According to TASK on r²SCAN+rVV10 geometries, a short-circuited Mo(110)/Hf0.5Zr0.5O2(001)/Mo(110) capacitor with a polar Pca2_1 film (8 cation planes thick, ordered alloy, bcc Mo strained to fit the film, abrupt single-domain model, polarization counted from cubic fluorite, with Zr in place of all the outermost cations at its top interface) (remark: not checked against measurements) has a change in mean electron barrier of both interfaces on polarization reversal (Pup − P_down) of 0.29 eV. At the r²SCAN+rVV10 level, a metal-ferroelectric-metal stack of (001)-oriented P4mm PbZr0.5Ti0.5O3 and Ir(001) electrodes at zero bias (16 cation planes thick, ending in (Zr,Ti)O2 below and PbO above, ordered alloy, fcc Ir strained to fit the film, abrupt single-domain model) (remark: not checked against measurements; a band edge is near the Fermi level in r2SCAN+rVV10, so carriers may spill into the film) shows a change in mean electron barrier of both interfaces on polarization reversal (Pup − P_down) of 0.47 eV. According to LDA on r²SCAN+rVV10 geometries, the short-circuited TiN(111)/wz-Al0.67Sc0.33N(0001)/TiN(111) heterostructure with each electrode terminated by its Ti plane (8 cation planes thick, ordered alloy with zigzag chains of the rarer cation, rock-salt TiN strained to fit the film, abrupt single-domain model, with Ta in place of the metal of the electrode's first plane at its top interface) (remark: not checked against measurements; the electrode is strained by up to 5.6%; an electrode reconstructed) has a change in mean electron barrier of both interfaces on polarization reversal (Pup − P_down) of -0.06 eV and an energy of the up-polarized state relative to the down-polarized state of -0.82 J m-2. At the PBEsol on r²SCAN+rVV10 geometries level, a short-circuited Mo(110)/ZrO2(001)/Mo(110) capacitor with a polar Pca2_1 film (8 cation planes thick, bcc Mo strained to fit the film, abrupt single-domain model, polarization counted from cubic fluorite, with 1/2 O added for each outermost cation at its top interface) (remark: not checked against measurements) shows a change in mean electron barrier of both interfaces on polarization reversal (Pup − P_down) of 0.03 eV and an energy of the up-polarized state relative to the down-polarized state of -0.13 J m-2.